Computed values

optB88-vdW//r²SCAN+rVV10 predicts that the reaction SiMe3(NHSiMe3) → Si2C5H16N* + CH3* (SiMe3(NHSiMe3) = hexamethyldisilazane) on clean W(110) (1.13 nm² cell) (remark: not checked against measurements) has an energy of the adsorbed products relative to the separated reactants, with surface annealing of -1.63 eV. rev-vdW-DF2 gives MoO(acac)* → MoO* + acac* on Mo(321) (acac: acetylacetonate) (remark: this method puts whole depositions too far uphill) a Δ_rE for separately adsorbed species of 0.17 eV. r²SCAN+rVV10//rev-vdW-DF2 gives the surface reaction SiHCl3_ads → SiHCl2_ads + Cl_ads on CoSi2(110), Co/Si termination (remark: not checked against measurements) a Δ_rE for separately adsorbed species of -1.13 eV. HSE06-D3(BJ)//r²SCAN+rVV10 predicts that the reaction H* + H* → H2(g) (recombinative desorption) at a threefold atom at the trench's edge and the dimer atom that it bears (Ga-H and As-H) on otherwise clean GaAs(001)-β2(2×4) (2.55 nm² cell) (remark: not checked against measurements) has a net reaction energy to the desorbed, separated products of 0.38 eV, a ΔE_r to the adsorbed product state, prior to desorption of 0.27 eV and an E_des of the gaseous product of 0.11 eV. HSE06-D3(BJ)//r²SCAN+rVV10 predicts that the reaction N-H* + BCl3 → N-BCl2* + HCl on amorphous Si2N2O surface model with NH2, OH and NH groups at respective areal densities of 1.7, 3.4 and 3.4 nm⁻² (1.18 nm² cell) (remark: not checked against measurements; its edge-sharing tetrahedra may be unusually reactive; one patch of a glass that a learned potential made; the slab has a lower form) has an overall reaction energy, separated reactants to separated products of -0.50 eV. r²SCAN+rVV10 gives the reaction Si-CH3 + H2 → Si-H + CH4 of one molecule with one Si-CH3 bond in organosilicate glass (SiCOH) with two methyl groups to three Si (modelled as Si27C18O45H54) (at one 1.83 Å bond picked for a low transition state, with the attacked Si bonded to 3 O and 1 C, and the leaving C to 3 H and 1 Si at angles of 110°, 111° and 113° to the bond) (remark: this method missed its lab check on reaction energies; the glass is a bond-switching model) a reaction energy ΔE (from the isolated molecule and bare glass, byproduct released as gas, negative if favorable) of -0.05 eV. rev-vdW-DF2//r²SCAN+rVV10 predicts that the reaction O-H* + Hf(NMe2)4 → O-Hf(NMe2)3* + HNMe2 (Hf(NMe2)4 = tetrakis(dimethylamido)hafnium) at a full inhibitor layer of trichloro(propyl)silane (bound by Si(nPr)Cl3 + H* → SiC3H7Cl2* + HCl; 2.5 per nm²), less one molecule per cell, on amorphous HfO2 surface bearing 6.7 OH groups per nm² (1.19 nm² cell) (remark: not checked against measurements; a surface atom is drawn up, over an unknown barrier; one patch of a glass that a learned potential made) has a reaction energy with the products still adsorbed, referenced to the separated reactants of -1.10 eV and an overall reaction energy, separated reactants to separated products of -0.40 eV. r²SCAN+rVV10//rev-vdW-DF2 predicts that SiH2F_ad → SiHF_ad + H_ad on RhSi(011) (MnP-type, Si-terminated, axes b < a < c) (remark: not checked against measurements) has a Δ_rE for separately adsorbed species of -0.18 eV. rev-vdW-DF2 gives the surface reaction SiCl2F(a) → SiCl2(a) + F(a) on the Si termination of hexagonal MoSi2(10-11) (remark: not checked against measurements) a Δ_rE for separately adsorbed species of -0.24 eV. rev-vdW-DF2 gives the decomposition of the PF adsorbate to F and P adatoms on silicon-terminated NiSi2(111) (remark: not checked against measurements) a Δ_rE for separately adsorbed species of -1.80 eV. r²SCAN+rVV10 gives the reaction AsH3(g) → AsH2* + H* (dissociative adsorption) at two neighbouring rebonded atoms at a step's foot (bare Si and bare Si) on clean vicinal Si(001)-2×1 with rebonded SB steps (4.73 nm² cell) (remark: not checked against measurements; a structure isn't fully relaxed; the steps were kept buckled, though a level form with spins is lower in some methods) an energy change on going from the separated reactants to the product of -2.67 eV. optB88-vdW//rev-vdW-DF2 gives the reaction CH2CHC* + O* → CHCHC* + OH* on Ir(111) (remark: not checked against measurements) a Δ_rE for separately adsorbed species of 0.44 eV.